the gas-phase ion-pair formation e⁻ + AlPhCl → AlCl⁻ + Ph⁺ + e⁻ was studied in r2SCAN-D4//ωB97X-D3(BJ) (remark: not checked against measurements), where its minimum energy thermochemically required for the reaction at 0 K equals 9.91 eV.
Within r2SCAN + Boltzmann transport with a constant relaxation time, the Y-Ni-Al compound YNiAl₄ in Cmcm (r2SCAN structure, axes a < c < b) (remark: this method missed its lab check on Hall coefficients for a constant mean free path; so anisotropic that a polycrystal's value can lie far from the mean) is found to have a normal Hall coefficient at 295 K (low field along a, negative for n-type conduction) of 2.98 ×10⁻¹⁰ m³/C, an ordinary Hall coefficient R_0 at 295 K in a weak field parallel to b (negative for electron-like carriers) of 0.504 ×10⁻¹⁰ m³/C, an ordinary Hall coefficient R_0 in the low-field limit (T = 295 K, H ∥ c, negative for electrons) of 1.10 ×10⁻¹⁰ m³/C and a direction-averaged initial slope dρ_H/dB of the ordinary Hall resistivity at 295 K (negative if electron-like) of 1.53 ×10⁻¹⁰ m³/C.
The reaction [C5H7O2]* + Ru(tmm)(CO)3 → [C5H7O2]Ru(tmm)(CO)2* + CO (Ru(tmm)(CO)3 = tricarbonyl(trimethylenemethane)ruthenium) at a full inhibitor layer of acetylacetone (enol) (bound by Hacac + OH* → C5H7O2* + H2O; 3.6 per nm²) on amorphous Al₂O₃ surface bearing 7.2 OH groups per nm² (1.11 nm² cell) was studied in HSE06-D3(BJ)//r2SCAN+rVV10 (remark: not checked against measurements; one patch of a glass that a learned potential made; the slab has a lower form), where its energy change of reaction from isolated reactants to adsorbed products equals 1.06 eV and its reaction energy from the separated reactants to the separated products equals 1.09 eV.
Within rev-vdW-DF2, Al(C₂H₅)I₂ on the Al-terminated (110) surface of Al₃Ti (remark: this method missed its lab check on binding energies) is found to have a ΔG of adsorption at 200 °C and a pressure of 10 Pa, harmonic adsorbate model of -0.67 eV, a ΔG of adsorption at 300 °C and a pressure of 10 Pa, harmonic adsorbate model of -0.38 eV and a ΔG of adsorption at 400 °C and a pressure of 10 Pa, harmonic adsorbate model of -0.10 eV.
ZnO:Al (P6₃mc) with [Al] = 5.9×10²⁰ cm⁻³ (1.39% of Zn sites) (periodic array of neutral dopants, at the undoped r2SCAN lattice, no spin-orbit coupling) was studied in LAK on r2SCAN geometries (remark: the same calculation in HSE06 missed its lab check), where its optical effective mass for E ∥ c (pure host, rigid bands, equal electron count) equals 0.389 m_0 and its optical effective mass perpendicular to the c axis (undoped host, rigid bands, same electron concentration) equals 0.403 m_0.
Within rev-vdW-DF2, an ordered monolayer of the thiol C6H6S (R-SH → RS* + ½ H2, R = phenyl) on clean Ta(110) single-crystal surface (5.21 molecules per nm², 2 per cell) (remark: this kind of calculation missed its lab check) is found to have a ML thickness (top atom of uncoated substrate to top atom of film, leaving out H) of 6.2 angstrom.
the O-site N dopant in amorphous InGaZnO (In/Ga/Zn = 2/2/1) (at an O site originally bonded to Zn at 1.91 Å, In at 2.14 Å, In at 2.18 Å, In at 2.25 Å) was studied in HSE06 (remark: a learned potential made the glass; not checked against measurements, and a related check on crystals missed; one site in one model), where its trap level E_t − E_v (1+/1−) equals 1.87 eV.
Within HISS, a C dopant on an O site in monoclinic Ga₂O₃ (on the O site with 3 Ga neighbours at a mean 1.87 Å, net spin 0 μB at charge 0 and 1 μB at charge -1) is found to have a configuration coordinate displacement ΔQ for the 0/-1 transition of 4.10 amu^½ Å and a maximum ionic displacement between the 0 and -1 charge states of 0.63 angstrom.
Within PW6B95-D3(BJ)//ωB97X-D3(BJ), SiF₄ + CH₃OH → SiF₃OCH₃ + HF (gas-phase protonolysis) (remark: the same calculation in ωB97M-V missed its lab check on activation energies) is found to have an activation enthalpy ΔH‡ at 298 K for the singlet pathway from isolated reactants of 74.5 kJ/mol.
a polycrystalline fcc Ir interconnect line with no liner (trench twice as deep as wide, 295 K, diffuse walls, grains as long as the conductor is wide) was studied in LAK + a Boltzmann-Landauer line model (remark: not checked against measurements; some of the line model's inputs missed their lab checks; the functionals differ widely on the bulk resistivity), where its normalized line resistance R/L for a 8 nm trench width equals 1380 Ω/μm, its normalized line resistance R/L for a 10 nm trench width equals 770 Ω/μm, its normalized line resistance R/L for a 15 nm trench width equals 274 Ω/μm, its normalized line resistance R/L for a 20 nm trench width equals 135 Ω/μm and its normalized line resistance R/L for a 50 nm trench width equals 16.2 Ω/μm.
Within rev-vdW-DF2, substitutional Cl on one Si site 0.5 Å below the Si-terminated (112) surface of tetragonal WSi₂ (Cl relaxes off the site) (remark: a whole plane shifted sideways, so it may depend on the slab's size; metastable, as the impurity lies lower away from the site) is found to have a perpendicular height of chlorine measured from the outermost atoms of the clean surface of 0.85 angstrom, a Δr(Cl) relative to the lattice site of 1.83 angstrom, a Cl–Si NN distance of 2.25 angstrom, a Cl–W NN distance of 2.57 angstrom, an AIM atomic charge q_Cl of -0.67 e and a maximum relaxation distance of any host atom of 0.48 angstrom.
Within r2SCAN, the Σ11 [11̄0](332) symmetrical tilt grain boundary in fcc copper is found to have a radius of the largest sphere that contains no nucleus of 2.02 angstrom.